First-principles data

At the DFT-r2SCAN level, the (001) surface of Mn2Al3 (space group I4/mmm) (slab: large) shows a NH adsorption energy (r2SCAN) of -0.55 eV, a NH₂ adsorption energy (r2SCAN) of -1.44 eV and a NH adsorption energy minus NH₂ adsorption energy with the r2SCAN meta-GGA functional of 0.88 eV.
According to DFT-r2SCAN, an Al₅Mn₂(010) slab (space group Cmcm) (slab: large) has a NH adsorption energy (r2SCAN) of -0.35 eV, a NH₂ adsorption energy (r2SCAN) of -0.97 eV and a NH adsorption energy minus NH₂ adsorption energy with the r2SCAN meta-GGA functional of 0.63 eV.